Computed values

r2SCAN+rVV10 predicts that a surface O atom (bonded to Si, and to Si of the adsorbate; 0.3 Å below the adsorbate-free surface's top heavy atom) beside the adsorbed product of the step O-Si(OEt)3* → O-SiH(OEt)2* + MeCH=O (earlier: Si(OEt)4 binds at O-H and loses OEt as EtOH) on α-cristobalite SiO2(101) with 4.9 single silanols per nm² (coverage 0.61 per nm²) (remark: the product may have lower forms) has a r(O-Si) of 1.62 Å and a bond length between surface O and adsorbate Si of 1.61 Å.
r2SCAN+rVV10 predicts that a surface O atom (bonded to Si, and to Zr of the adsorbate; accepting 2 H bonds from N; 0.2 Å above the adsorbate-free surface's top heavy atom) beside reacted ZrCp(NMe2)3 (turned into C11H24N3Zr (with H from the slab, on O)) on β-Si₃N₄(0001) slab terminated by 6.0 OH and 6.0 NH per square nanometer of surface (surface concentration Γ = 0.67 nm⁻²) (remark: the surface is metastable, as it has a lower form; other products may be lower) has a r(O-Si) of 1.61 Å, a bond length between surface O and adsorbate Zr of 2.25 Å and a d_min(H···A) for H-bonds accepted from N of 2.28 Å.